| formula | symmetry | method | result |
|---|---|---|---|
| AsCu₅Y | P4/mmm | HSE | N(E) within ~0.2 eV of E_F 0.309 states/eV per atom |
| GaHfPt₂ | P6₃/mmc | r²SCAN | N(E) within ~0.2 eV of E_F 0.382 states/eV per atom |
| N₃NbTiW | Cm | GGA-PBEsol | N(E) within ~0.2 eV of E_F 0.130 states/eV per atom; Hill shear modulus 244.6 GPa; Young's modulus (Voigt–Reuss–Hill average) 594.8 GPa; VRH Poisson's ratio 0.216; longitudinal sound speed in the polycrystalline material 8.155 km/s; transverse elastic wave velocity in the polycrystal 4.911 km/s |
| Al₂HfV | I4/mmm | HISS | N(E) within ~0.2 eV of E_F 0.393 states/eV per atom; ⟨v_F⟩ 5.349 10⁵ m/s |